{"formula": "tetragonal Hf1 O4 Si1", "sg": "I4₁/amd", "case": "Hf-site vanadium, charge -1, spin 1, about Cs symmetry, nucleus: V with 7 O at 2.01 to 2.28 Å, part of the defect and with the most spin", "xc": "DD-PBE0 on HSE06 geometries", "remark": "not checked against measurements", "vanadium-51 quadrupolar coupling CQ [MHz]": 8.31}
{"formula": "4H-SiC", "sg": "P63mc", "case": "Mg on Si's site next to vanadium (V, which isn't a vacancy) on Si's site, 4H polytype, charge 0, spin 1/2, on the hexagonal site of Si and the quasi-cubic site of Si, about C1 symmetry, nucleus: V with 4 C at 1.82 to 1.94 Å, part of the defect, 4.98 Å from the atom with the most spin", "xc": "DFT-HSE06", "remark": "not checked against measurements", "vanadium-51 quadrupolar coupling CQ [MHz]": 3.33, "asymmetry parameter of the electric-field-gradient (EFG) tensor": 0.26}